Computed values

1. InGaTe2 (space group R-3m), neutral In vacancy, 28-atom cell: DFT-r2SCAN density of states within about 0.4 eV of the Fermi level 0.339 states/eV per atom